Calculated properties

Formula	Space group	System	Functional	Result
monoclinic GeIn2Te4	C2/m, #12	-	r2SCAN+rVV10	lattice constant a 7.352 Å; lattice constant b 4.251 Å; lattice constant c 13.73 Å; density 6.395 g/cm³; mean distance to the nearest neighbour 2.906 Å; mean distance from Ge to its 6 nearest neighbours 2.959 Å
alpha-PbO2-type germanium dioxide	-	lead substituting for germanium (Pb_Ge), 1 in 8	HSE06 hybrid DFT	lattice constant a 4.391 Å; lattice constant b 5.402 Å; lattice constant c 4.855 Å; mean distance from the doped site to its 6 nearest neighbours 2.095 Å; change in volume per atom 5.615 %